Q: What does HISS give for the (11-20) surface of PdNiAuIn2 (space group P3m1) (4.4 Å film)?
A: The density of states within about 0.2 eV of the Fermi level is 0.345 states/eV per atom.

Task: estimate the hybrid DFT (HSE06) result for the (110) facet of Hf₃SiN (space group Cmcm) (6.4 Å thin film).
Answer: density of states within about 0.2 eV of the Fermi level 0.436 states/eV per atom

Q: What does DFT-PBEsol give for the (100) facet of HfPd₂Cu (space group Pmmn) (6.8 Å thin film)?
A: The density of states within about 0.2 eV of the Fermi level is 0.323 states/eV per atom.

Task: estimate the r²SCAN+SOC result for the (0001) facet of Mg₃Au₂Ag₂ (space group R3̄m) (13.4 Å thin film) (remark: doubtful).
Answer: density of states within about 0.2 eV of the Fermi level 0.267 states/eV per atom

Q: What does DFT (r2SCAN) give for the (100) facet of MgAu₈Al₂ (space group C2/m) (13.8 Å thin film) (remark: doubtful)?
A: The density of states within about 0.2 eV of the Fermi level is 0.228 states/eV per atom.

Task: estimate the DFT (r2SCAN) result for the (101) surface of U2BiN2 (space group I4/mmm) (7.4 Å film).
Answer: density of states within about 0.2 eV of the Fermi level 0.616 states/eV per atom, spin polarisation near the Fermi level 82.26 % and largest spin moment on one atom 1.508 μB

Q: What does r²SCAN+D3(BJ) give for MgAgZn₂ (space group I4̄m2)?
A: The density of states within about 0.2 eV of the Fermi level is 0.221 states/eV per atom and the mean Fermi velocity is 11.74 10⁵ m/s.

Q: What does DFT (r2SCAN) give for a (001) surface slab of VFe₂Pt₂ (film thickness ca. 8 Å, Miller indices {110} referred to the underlying tetragonal lattice) (remark: doubtful)?
A: The density of states within about 0.2 eV of the Fermi level is 0.737 states/eV per atom, the spin polarisation near the Fermi level is -43.15 % and the largest spin moment on one atom is 3.105 μB.